| crystal | space group | system | functional | remark | result |
|---|---|---|---|---|---|
| monoclinic HfO2 | P21/c | W on Hf's site next to a vacancy of Hf, charge -3, spin 1/2, about C1 symmetry, nucleus: O with 3 Hf at 2.08 to 2.27 Å and 1 W at 2.31 Å, 2.31 Å from the atom with the most spin | r2SCAN on HSE06 geometries | in a test radical the isotropic part was over 25% off the all-electron value | ¹⁷O isotropic hyperfine coupling constant -6.38 MHz; anisotropic ¹⁷O hyperfine coupling constant b (A∥ = a + 2b) -3.02 MHz |
| N diffusion along the Σ = 9 (114)[1-10] symmetric tilt boundary in body-centered cubic Mo | - | - | r²SCAN | this method missed its lab check | substitutional N energy relative to the most stable N site there 1.60 eV; interstitial N energy relative to the most stable N site there 0.00 eV |
| H_O in the Ru(0001)/a-Al2O3/Ru(0001) stack | - | in amorphous Al2O3, 8.1 Å from the outermost electrode layer at interface 1, site with 3 Al nearest neighbours, areal density 10.5×10¹³ cm⁻² | r²SCAN | one site in one model; includes another atom's leaving its site | ΔN_Bader of the electrode due to the defect (positive for electrons gained) 0.68; Bader partial charge of H -0.79 e; d(H–Al), shortest bond of the H atom 1.720 angstrom |
| hydroxylated hexagonal La2O3(0001) (10.0 OH/nm²) | - | C atom (in C9H24N3Zr; bonded to 2 H, N and C; one of 3 alike) of the adsorbed product of the step O-H* + Zr(NEtMe)4 → O-Zr(NEtMe)3* + HNEtMe, surface coverage 0.83 nm⁻² | r2SCAN on r2SCAN+rVV10 geometries | one of several forms of this termination; the surface is metastable, as it has a lower form; the product may have lower forms; a little less sure, as it converged slowly | Bader charge on C in the core-hole state, including the charge of the hole -0.72 e; core-hole-induced increase in the adsorbate's Bader electron count (overestimates CT) 0.11 |
| amorphous In-Ga-Zn oxide (In:Ga:Zn = 2:3:1) | - | O atom (bonded to 2 In, 1 Ga and 1 Zn; 2.88 Å from the defect) at an O vacancy holding one H (charge -1; as H on metal; the missing O was bonded to 1 In and 2 Ga; nearest metals In at 1.8 Å, Ga at 1.8 Å, Ga at 2.4 Å, Zn at 2.8 Å and In at 2.9 Å) | r²SCAN | not checked against measurements; a learned potential made the glass; metals trap two of the electrons, and in HSE06 such forms are almost never as stable as charge +1; without the cell's charged background, about 0.2 eV higher per unit of positive charge; with the core hole its sign may differ | O 1s BE shift (initial state only) vs. mean O BE of the defect-free film 0.50 eV; initial-state chemical shift of the O 1s XPS binding energy from the same atom's defect-free value -0.06 eV |
| gas-phase dissociative ionization e⁻ + YCp2(SiH3) → YCp(SiH3)⁺ + Cp + 2 e⁻ | - | - | r2SCAN-D4//ωB97X-D3(BJ) | not checked against measurements | thermodynamic threshold energy at 0 K 10.04 eV |
| Al[N(CH3)2]2Cl adsorbate on the Al-terminated NiAl(100) slab | - | - | rev-vdW-DF2 | this method missed its lab check | ΔE_ads (negative for stable adsorption) -3.57 eV; E_f [Al(s)/CH4(g)/NH3(g)/HCl(g)/H2(g) references] -1.39 eV |
| ZrC | Fm-3m | in tension along [111], other stresses relaxed | r²SCAN | - | dilatation at 1% applied strain in tension 0.6 %; dilatation at 2.5% applied strain in tension 1.5 %; dilatation at 5% applied strain in tension 3.1 %; dilatation at 7.5% applied strain in tension 4.8 %; dilatation at 10% applied strain in tension 6.5 %; dilatation at 12.5% applied strain in tension 8.3 % |
| amorphous GaZnO_x (Ga/Zn = 1/2) | - | Zn atom (bonded to 4 O; 3.32 Å from the defect) at an O vacancy (charge +2; the missing O was bonded to 1 Ga and 3 Zn; nearest metals Zn at 2.3 Å, Zn at 2.8 Å, Zn at 3.3 Å, Zn at 3.3 Å and Zn at 3.6 Å) | LAK on r2SCAN geometries | such values missed their lab check; a learned potential made the glass; includes a lasting rearrangement of the glass | zinc-67 quadrupolar coupling C_Q 21.9 MHz |
| splitting of CH3NH* into CH3* + NH* on the mixed aluminum/ruthenium-terminated RuAl(110) surface | - | - | rev-vdW-DF2 | this method missed its lab check | forward barrier E_a,fwd, referenced to the adsorbed reactant 1.32 eV |
| bare α-quartz SiO2(0001), dangling bonds closed as Si–O–Si bridges | - | etch step (*O)2SiF2 + HF(g) + NH3(g) → (*O)SiF3 + *OH + NH3(g) (HF breaking the Si-O back bond, with NH3 as the proton's relay; once the site has reacted with 2 HF), 1.44 nm² surface cell | RPBE//r2SCAN+rVV10 | not checked against measurements; a better way to the gas may need less | E_des of the gaseous product 0.41 eV |
| amorphous indium gallium zinc oxide with an atomic ratio of In:Ga:Zn = 1:2:1 | - | Ga atom (neighbours O at 1.83, 1.90 and 1.93 Å; H at 1.54 Å; nearest metal Zn at 2.82 Å; 1.54 Å from the defect) at an O vacancy holding one H (charge +1; as H on metal; the missing O was bonded to 1 In and 2 Ga; nearest metals Ga at 1.7 Å, In at 2.7 Å, Ga at 2.9 Å, Ga at 3.0 Å and Zn at 3.1 Å) | r²SCAN | not checked against measurements; a learned potential made the glass; without the cell's charged background, about 0.2 eV higher per unit of positive charge; with the core hole its sign may differ | Ga 1s BE shift (initial state only) vs. mean Ga BE of the defect-free film 0.01 eV; initial-state chemical shift of the Ga 1s XPS binding energy from the same atom's defect-free value 0.05 eV |